Calculated properties

At the rev-vdW-DF2 level, the decomposition step of surface-bound cyclic CH2CH2CH2CH2CH2CH to cyclic CH2CH2CH2CH2CHCH plus adsorbed H on Mo(321) shows a breaking C-H bond distance at the TS of 1.53 Å, a modulus of the imaginary harmonic frequency of the transition structure on a rigid slab of 798 cm-1, a net charge on the adsorbate at the saddle point (Bader partitioning) of -0.59 e and a zero-point energy correction to the forward activation energy of -0.14 eV.

According to transition-state theory with Eckart tunneling on PBE0-D3(BJ)//ωB97X-D3(BJ), the gas-phase ligand exchange MoHCp(CO)3 + AlH3 → MoH2(CO)3 + AlH2Cp (remark: not checked against measurements; in ωB97M-V at 300 °C it's limited by the products' separation, so only an upper bound; a species has a lower, rearranged form) has a base-10 logarithm of the limiting high-pressure rate constant k∞ in cm³ molecule⁻¹ s⁻¹ at 100 °C of -39.6, a base-10 logarithm of the limiting high-pressure rate constant k∞ in cm³ molecule⁻¹ s⁻¹ at 200 °C of -32.7, a base-10 logarithm of the limiting high-pressure rate constant k∞ in cm³ molecule⁻¹ s⁻¹ at 300 °C of -28.1 and a base-10 logarithm of the limiting high-pressure rate constant k∞ in cm³ molecule⁻¹ s⁻¹ at 400 °C of -24.9.